First-principles data

At the rev-vdW-DF2 level, a bilayer of H-MoSeTe (Se-Mo-Te from the bottom) on H-MoSeTe (Te-Mo-Se from the bottom) in AbA BcB stacking (stacking notation starts at the bottom, capitals mark anions) (remark: not checked against measurements) shows an electrostatic potential offset between vacuum plateaus (top minus bottom) of -75.4 mV, a wavenumber of the rigid-layer shear mode of 17.4 cm⁻¹, a rigid-layer breathing mode frequency of 28.7 cm⁻¹, a VB1–VB2 splitting at K of 77 meV and an interlayer electrostatic potential difference (top minus bottom, averaged over each layer's atoms) of -73.5 mV.
At the r2SCAN on r2SCAN+rVV10 geometries level, a C atom (bonded to 2 H, C and Ga; C-C 1.52 Å, C-Ga 2.00 Å) of intact adsorbed GaEt3 on uncovered (0001) face of cobalt (adsorbate coverage of 1.19 per nm²) (remark: at best metastable, as a reacted form is lower) shows a Bader atomic charge q(C) in the electronic ground state of -0.31 e, a Bader charge on C in the core-hole state, including the charge of the hole of -1.15 e and a number of electrons gained by the adsorbate on core-hole formation from Bader analysis, which overestimates the charge transfer of 0.55.
At the ωB97X-D3(BJ) level, the gas-phase ligand-exchange reaction MoF5 + AlH(CH3)2 → MoHF4 + Al(CH3)2F shows a length of the reacting Mo–F bond in the first reactant of 1.81 Å, a Mayer bond order (MBO) of the reactive Mo–F bond in the first reactant of 0.96, a Hirshfeld charge q_Mo in reactant 1 of 1.08 e, a reacting Al-H bond distance in reactant 2 of 1.59 Å, a MBO of the reacting Al–H bond in reactant 2 of 0.94 and a charge on the aluminum centre in the second reactant by Hirshfeld partitioning of 0.55 e.
At the hybrid DFT (HSE06) level, Sc on Hf's site in HfZrO4 (space group Pc) (polar orthorhombic phase, Hf and Zr in alternate (001) planes, charge +1, spin 1, about C1 symmetry, nucleus: O with 2 Hf at 2.02 to 2.23 Å and 1 Zr at 2.17 Å, 2.56 Å from the atom with the most spin) (remark: a lower, rearranged state exists) shows a p-projected spin magnetization within the atom's PAW sphere of 0.082 electrons.
According to transition-state theory on ωB97M-V//r2SCAN+rVV10, the reaction O-H* + O-SiH(NMe2)2* → (O)2SiH(NMe2)* + HNMe2 (later ligand exchange; following O-H* + SiH(NMe2)3 → O-SiH(NMe2)2* + HNMe2; the grafted Si is bonded to one O of the surface) on hydroxylated α-Al2O3(0001) with 15.3 bridging OH/nm² (A = 1.37 nm² per surface cell) (remark: r2SCAN+rVV10 missed its lab check on barriers; a higher saddle may lie on the way; a lower path may exist) has a log k (base 10, s⁻¹), 100 °C of 0.0, a log k (base 10, s⁻¹), 200 °C of 2.6, a log k (base 10, s⁻¹), 300 °C of 4.3 and a log k (base 10, s⁻¹), 400 °C of 5.5.
According to DFT (r2SCAN), an O atom (neighbours Ga at 1.83 Å (which has 5 O), Ga at 1.90 Å (4 O), Zn at 1.99 Å (4 O); 1.79 Å from the defect) at an O vacancy with one H 3.9 Å away (charge -1; as H on metal; the missing O was bonded to 2 Ga and 2 Zn; the metals nearest to the vacant site are Ga at 1.4 Å, Ga at 1.7 Å, Ga at 2.1 Å, Ga at 3.0 Å and Ga at 3.6 Å) in amorphous Ga-Zn mixed oxide with a molar Ga-to-Zn ratio of 5:1 (remark: not checked against measurements; a learned potential made the glass; metals trap two of the electrons; without the cell's charged background, about 0.2 eV higher per unit of positive charge; with the core hole its sign may differ) has an initial-state oxygen 1s core-electron binding energy minus its mean value in the film without defects of -0.95 eV and an initial-state O 1s core-level binding energy shift relative to the same atom in the defect-free structure of -1.05 eV.
At the DFT (r2SCAN) level, interfacial Pt in the Cu(111)/Al2O3(0001) coincidence interface (alpha polymorph of Al2O3, Al-terminated) (site of lowest segregation energy, one solute atom per 0.72 nm², near-coincidence match of 13:4 surface cells, in-plane rotation 13.9°, misfit accommodated by straining Al2O3 -4.2% and -4.2%) (remark: an idealized interface, with no sites tried inside the Al2O3) shows a distance from the Pt solute to the nearest Al atom of 2.53 Å, a distance from the Pt solute to the nearest Cu atom of 2.55 Å, a distance from the Pt solute to the nearest O atom of 3.43 Å, a Pt solute charge from Bader analysis of -1.10 e and a Voronoi cell volume of the Pt solute of 13.3 Å^3.
At the RPBE-D3//r2SCAN+rVV10 level, InCl3 adsorbed on bare monoclinic HfO2(-111) (coverage 0.76 per nm², intact) (remark: not checked against measurements; counts from the monomer, though the vapour can be largely dimers) shows an electronic adsorption energy ΔE_ads, exothermic negative of -2.25 eV.